OH-terminated amorphous SiO$_{2}$ (4.1 OH nm⁻²), reaction O-H* + MoO2Cl2 → O-MoO2Cl* + HCl at a full inhibitor layer of (diethylamino)trimethylsilane (bound by SiMe3(NEt2) + H* → SiC3H9* + C4H11N; 2.8 per nm²), lateral cell area: 1.45 nm² by r2SCAN+rVV10 (remark: one patch of a glass that a learned potential made; the slab has a lower form) → H–Cl distance between the reacting atoms in the transition state 1.50 angstrom, Mo–O distance between the reacting atoms in the transition state 2.00 angstrom, O–H distance between the reacting atoms in the transition state 1.25 angstrom, Mo–Cl distance between the reacting atoms in the transition state 2.92 angstrom